DFT results

formula, symmetry, functional, remark, highest Γ-point phonon frequency [1/cm]
TiTa2Si6, "C222, No. 21", MACE-MPA-0 (machine-learned potential), without LO-TO splitting, 409